DFT results

1. Sr$_2$Cu$_3$Al$_6$ (P31m), point defect N$_\text{i}^{0}$, 33-atom cell: LDA density of electronic states g(E) within roughly 0.4 eV on either side of the Fermi level 0.436 states/eV per atom
2. (1 0 0)-oriented CuSbSe surface (Pmn2$_1$), 5.7 Å film: vdW-DF-cx density of electronic states g(E) within roughly 0.2 eV on either side of the Fermi level 0.223 states/eV per atom
3. ScZrRuCo (P4mm): PBEsol+DMFT largest lasting magnetic moment of any d shell in the paramagnetic regime 0.213 μ_B, maximum instantaneous local moment of a d shell 1.443 μ_B, QP mass enhancement 1.278
4. Pt$_2$Si (P31m), point defect Ir$_\text{Pt}$ (11-fold site), 1 in 18: HSE06 energy of substitution 0.74 eV
5. (1 0 0)-oriented BaFe$_2$Si$_2$ surface (I4/mmm), 8.1 Å film: PBEsol net magnetization 0.53 μ_B/atom
6. (0 1 0)-oriented In$_2$Au$_2$Sn surface (P2$_1$/m), 9.4 Å film: LDA (remark: doubtful) density of electronic states g(E) within roughly 0.2 eV on either side of the Fermi level 0.470 states/eV per atom
7. Fe$_2$TlSe$_2$ (I4/mmm), point defect Co$_\text{Fe}$, 1 in 10: r2SCAN (remark: doubtful: the cells may differ in a second way, such as a distortion that only some of them made, so their differences needn't come from the stated change) density of electronic states g(E) within roughly 0.4 eV on either side of the Fermi level 0.366 states/eV per atom, electron spin polarization in an energy window around E$_F$ -69.84 %
8. Si$_8$C$_7$Ge (F$\bar{4}$3m), point defect P$_\text{C}$ (site 2 of 2), 1 in 28: LDA (remark: doubtful: it includes the strain energy of another functional's geometry) energy of substitution 0.53 eV
9. ordered SrAu$_2$Ga$_{1.5}$Al$_{0.5}$ (P$\bar{4}$m2), point defect Va$_\text{Ga}^{0}$ (5-fold site), 30-atom cell, from the pure elements: r2SCAN formation energy 1.17 eV
10. Sr$_2$FeTaO$_6$, (010)-oriented film, about 11 Å thick, with S for the outermost O: PBEsol mean nearest-neighbour (NN) spacing 2.079 angstrom, geometric thickness (center to center of the outermost atoms) 11.84 angstrom, first-neighbor distance from a substitutional site to the film's host atoms 2.106 angstrom
11. TiBi2 (I4/mcm), (101) surface, 8.9 Å film: r2SCAN mean nearest-neighbour (NN) spacing 2.825 angstrom, slab thickness between the outermost nuclei 7.509 angstrom, closest atom–atom distance 2.718 angstrom
12. perovskite YGaO3 (Pnma), Ge substituting for O (4-fold site), 1 in 24: HSE06 a-axis lattice constant 6.064 angstrom, b 7.271 angstrom, unit-cell parameter c 5.502 angstrom, average nearest-neighbor distance at the 4-coordinate dopant site 2.261 angstrom, lattice volume change on a per-atom basis 9.548 %
13. (1 1 0)-oriented CaLa$_5$ surface (P4/mmm), 7.7 Å film: HSE06 calculated E$_{gap}$ 0.00 eV
14. (1 0 1)-oriented AuAlS$_2$ surface (P4$_2$/m), 8.3 Å film: WC ionization potential 6.02 eV
15. Mg$_{14}$InSn (P4/mmm), point defect Cd$_\text{Mg}$ (site 2 of 5), 1 in 28: GAM density of electronic states g(E) within roughly 0.4 eV on either side of the Fermi level 0.406 states/eV per atom
16. (0 0 1)-oriented Sc$_3$Te$_4$ surface (C2/m), 18.8 Å film: PBEsol calculated E$_{gap}$ 0.00 eV
17. Sc$_3$Ir$_2$Ga$_3$ (P31m), point defect Ir$_\text{i}^{0}$, 24-atom cell, from the pure elements: HSE06 (remark: doubtful: it includes the strain energy of another functional's geometry) formation energy -2.14 eV
18. MgZr$_2$N (R3m): PBEsol ΔH$_f$ -0.97 eV atom⁻¹
19. TaGaOCl4 (C2), sheet, 2 layers: LDA ionization potential 7.12 eV
20. La$_2$PtPd$_2$ (Immm): r2SCAN+rVV10 ΔH$_f$ -0.93 eV atom⁻¹
21. (1 1 0)-oriented SiS$_2$ surface (Pna2$_1$), 13.9 Å film: r2SCAN ionization potential 6.48 eV
22. Mo5Ag2 (I4/mmm), Zn substituting for Ag, 25% Zn: rMS-RPBEl density of electronic states g(E) within roughly 0.4 eV on either side of the Fermi level 0.781 states/eV per atom
23. Sn2Ge3 (Cm): HSE06 density of electronic states g(E) within roughly 0.4 eV on either side of the Fermi level 0.032 states/eV per atom
24. ordered In$_{0.25}$Ga$_{0.75}$P$_{0.5}$As$_{0.5}$ (P3m1), point defect Va$_\text{Ga}^{0}$ (next to 3 As and 1 P), 32-atom cell: PBEsol (remark: doubtful: the moment doesn't fit the electron count, so bands are partly filled on this k-mesh) net spin magnetization integrated over the cell 0.889 μ_B, maximum local spin moment 0.193 μ_B
25. (10$\bar{1}$0)-oriented Hf$_2$Zr$_7$ surface (P$\bar{6}$2m), 22.4 Å film: PET-OMat-S (machine-learned potential) surface energy γ 1.73 J/m^2
26. NiCu$_5$ (Amm2), point defect Cu$_\text{Ni}^{0}$, 36-atom cell, Ni-rich: PBEsol formation energy -0.10 eV
27. (10$\bar{1}$1)-oriented ScTi$_3$In$_3$ surface (P6$_3$/m), 7.8 Å film: r2SCAN+D3(BJ)-ATM WF 3.95 eV
28. (0 0 1)-oriented IrNi surface (I4$_1$/amd), 11.2 Å film: LDA density of electronic states g(E) within roughly 0.2 eV on either side of the Fermi level 1.523 states/eV per atom
29. ordered Sc$_{0.75}$Al$_{0.25}$N (P$\bar{4}$3m): optB86b-vdW Debye temperature from elastic constants 536.3 K
30. FeRh$_3$Al$_2$ (P4/mmm): MACE-MPA-0 (machine-learned potential) bulk modulus K 208 GPa
31. La3YNi8 (Cm): HSEsol density of electronic states g(E) within roughly 0.4 eV on either side of the Fermi level 0.393 states/eV per atom
32. LaTa2Ge2C (P4/mmm): r2SCAN average volume per atom 18.2 Å3/atom